Computed values

* ordered Si0.5Ge0.25Sn0.25 (P3m1), -1% biaxial strain in the (10-10) plane: GFN1-xTB (tight binding) volume 24 Å³ per atom